| Crystal | Symmetry | Case | Functional | Remark | Energy of formation [eV] |
|---|---|---|---|---|---|
| In2GaAlP4 | Pc | neutral P vacancy (next to 1 Ga and 3 In), 32-atom cell, from the pure elements | MACE-MPA-0 (machine-learned potential) | - | 1.62 |
| In3PAsSb | P-4m2, No. 115 | neutral In interstitial (In(i)), relative to the pure elements, supercell of 24 atoms | PBEsol | doubtful | 1.52 |
| GeSiCSn | I212121, No. 24 | neutral Ge antisite on the Sn site (Ge(Sn)), relative to the pure elements, supercell of 32 atoms | r2SCAN+D3(BJ)-ATM | - | -0.25 |
| CaSrSi | P31m, No. 157 | neutral Sr antisite on the Ca site (Sr(Ca)), relative to the pure elements, supercell of 27 atoms | r2SCAN | doubtful: it includes the strain energy of another functional's geometry | 0.37 |
| TlPt5As | P4/mmm, No. 123 | neutral Tl vacancy (V(Tl)), relative to the pure elements, supercell of 28 atoms | PET-OMat-S (machine-learned potential) | - | 1.34 |
| Al5PSb4 | I-4 | neutral Sb-on-P antisite, 40-atom cell, from the pure elements | HSE06 | doubtful: it includes the strain energy of another functional's geometry | 0.84 |
| ZrScP2 | R-3m, No. 166 | neutral Sc vacancy (V(Sc)), relative to the pure elements, supercell of 52 atoms | HSE06 | doubtful: it includes the strain energy of another functional's geometry | 4.18 |
| GaZr4GeC2 | P-6m2, No. 187 | neutral C vacancy (V(C)), relative to the pure elements, supercell of 32 atoms | HSE06 | doubtful: it includes the strain energy of another functional's geometry | 3.41 |
| CuY2Se | P21/m, No. 11 | neutral Y interstitial (Y(i)), relative to the pure elements, supercell of 32 atoms | AM05 | doubtful: it includes the strain energy of another functional's geometry | 3.10 |
| YLaNa2Se4 | P2/m, No. 10 | neutral Na vacancy (V(Na)) (site 2 of 2), relative to the pure elements, supercell of 32 atoms | r2SCAN | - | 3.75 |
| TaYN2O | Pmc21, No. 26 | neutral O vacancy (V(O)), relative to the pure elements, supercell of 40 atoms | SevenNet-0 (machine-learned potential) | - | 4.54 |
| AlGa3Ir4 | P4/mmm, No. 123 | neutral H in an interstitial position (H(i)), relative to the pure elements, supercell of 32 atoms | OFR2 | doubtful: it includes the strain energy of another functional's geometry | 1.05 |
| SrLa2Ni9 | R-3m | neutral Sr-on-La antisite, 36-atom cell, from the pure elements | MACE-MPA-0 (machine-learned potential) | - | 1.24 |
| IrGe4 | C2/c | neutral Ir vacancy, 30-atom cell, Ir-rich | PET-MAD-S 1.6 (machine-learned potential) | doubtful: it relaxed to a cell whose proportions differ from the given one's by over 8% | 3.51 |
| La4Pd2Ag5 | P-1 | neutral Ag vacancy (site 3 of 3), 33-atom cell, from the pure elements | SOGGA | doubtful: it includes the strain energy of another functional's geometry | 0.65 |
| CuAuY2Si2 | P-6m2, No. 187 | neutral Cu vacancy (V(Cu)), relative to the pure elements, supercell of 24 atoms | r2SCAN | - | 1.25 |
| Fe2BaC2 | I4/mmm, No. 139 | neutral Fe vacancy (V(Fe)), relative to the pure elements, supercell of 25 atoms | MACE-MPA-0 (machine-learned potential) | - | 2.25 |
| Al7P5As2 | Cm, No. 8 | neutral P antisite on the Al site (P(Al)) (site 2 of 7), relative to the pure elements, supercell of 42 atoms | PBEsol+D3(BJ) | doubtful: it includes the strain energy of another functional's geometry | 2.63 |
| Zn9Mg2Sr | C2/m, No. 12 | neutral Zn vacancy (V(Zn)) (site 2 of 3), relative to the pure elements, supercell of 36 atoms | r2SCAN+rVV10 | - | 0.45 |
| CrPd14Te | P4/mmm | neutral Te-on-Pd antisite (site 1 of 5), 32-atom cell, from the pure elements | r2SCAN+rVV10 | - | -0.83 |
| CrCaNaH6 | F-43m, No. 216 | neutral Ca vacancy (V(Ca)), relative to the pure elements, supercell of 36 atoms | vdW-DF | doubtful: it includes the strain energy of another functional's geometry | 5.90 |
| La2Ir4RhGe3 | P-4m2 | neutral Ir-on-Ge antisite (4-fold site), 30-atom cell, from the pure elements | PBEsol | - | 1.60 |
| SnSi5Ge6 | P2, No. 3 | neutral Si interstitial (Si(i)), relative to the pure elements, supercell of 24 atoms | SOGGA11 | - | 2.90 |
| In2Ag3AuNi6 | P3m1, No. 156 | neutral In vacancy (V(In)) (13-fold site), relative to the pure elements, supercell of 36 atoms | PET-OMat-S (machine-learned potential) | - | 2.17 |